DFT results

When interstitial carbon near the 4H-SiC(1-100)/SiO2 interface (1.1 Å into the amorphous SiO2 from interface 1, bonded to 1 C + 1 O at charge +2, bonded to 1 O + 2 Si at charge -2) is calculated with TASK (remark: one site in one model; includes a wider rearrangement of the stack; the same calculation in HSE06 missed its lab check), the E_t − E_v (0/-1), 4H-SiC is 2.28 eV.